First-principles data

| compound | symmetry | system | theory | remark | result |
|---|---|---|---|---|---|
| 4H-SiC | P63mc | Fe on Si's site, on the hexagonal site of Si, net spin 3 μB at charge +1 and 4 μB at charge 0 | DD-r²SCAN | the spin is unsure; such barriers missed their lab check, and real ones can be far lower | Marcus capture barrier (hole capture at charge 0) 0.08 eV |
| β-Si3N4 | P63/m | vacancy of N next to interstitial H, on the N site with 3 Si neighbours at a mean 1.73 Å, net spin 0 μB at charge +2 and 1 μB at charge +1 | HSE | one charge is never the lowest (negative U); other motions may carry the capture; such barriers missed their lab check, and real ones can be far lower | Marcus capture barrier (electron capture at charge +2) 0.82 eV |